Calculated properties

compound	case	theory	remark	result
Sn–O bond cleavage in Sn(OH)F₂-OSn(OH)₃ (a cluster model of SnO₂) by HF in aqueous solution	3 additional explicit H₂O, etchant at 1 mol L⁻¹, path starting with binding of the new group at the metal center	r²SCAN-D4/SMD//B3LYP-D4	this method missed its lab check; includes the metal's uptake of water; the metal may hold too few waters; forms with a further bridge, which can be much lower, were left out	Gibbs energy of the reactant complex relative to the separated reactants (25 °C) -122.4 kJ/mol; Gibbs energy of the first transition state relative to the separated reactants (Sn-F forms, 25 °C) -83.0 kJ/mol; Gibbs energy of the intermediate relative to the separated reactants (with the bond whole and a new group other than water on the metal, 25 °C) -171.7 kJ/mol; Gibbs energy of the second transition state relative to the separated reactants (Sn-O breaks, 25 °C) -106.3 kJ/mol; Gibbs energy of the product complex relative to the separated reactants (25 °C) -142.6 kJ/mol
a-As₂Se₃	reaction Se-Se + H2O → Se-OH + H-Se of one molecule with one Se-Se bond, at one typical 2.36 Å bond, attacked Se bonded to 1 Se and 1 As, leaving Se bonded to 1 Se and 1 As at 108° to the bond	transition-state theory on r²SCAN+rVV10	not checked against measurements; a learned potential made the glass; the highest of 2 saddles; no tunnelling or back reaction	log10 of the prefactor in s⁻¹ (including the zero-point term, 25 °C) 14.0; log10 of the rate constant in s⁻¹ (once the molecule is beside the bond, 400 °C) -6.6; log10 of the rate per bond in s⁻¹ (in equilibrium with the gas at 1 bar, 400 °C) -10.1; log10 of the prefactor in s⁻¹ (including the zero-point term, 400 °C) 12.7; log10 of the rate constant in s⁻¹ (once the molecule is beside the bond, 900 °C) 1.2; log10 of the rate per bond in s⁻¹ (in equilibrium with the gas at 1 bar, 900 °C) -3.1
the reaction MoO2(acac)2* → MoO(acac)2* + O* on Mo(110) precovered with 5.7 CH3 per nm²	1.75 nm² cell, acac: acetylacetonate	optB88-vdW//rev-vdW-DF2	the same calculation in rev-vdW-DF2 missed its lab check on clean surfaces' barriers; no saddle, and the path may rise further	energy of the proposed path's top above the adsorbed reactant 0.33 eV; energy of the proposed path's top relative to the gas-phase reactant -3.82 eV
Ga substituting for one Sc atom in the outermost atomic layer of Sc-terminated ScSi(010)	axes c < a < b	rev-vdW-DF2	this method missed its lab check on pure metals; run without spin, though it may be magnetic; reference state: run without spin, though it may be magnetic	segregation energy (from the like site 4.8 Å deep, negative if this site is favored) -1.02 eV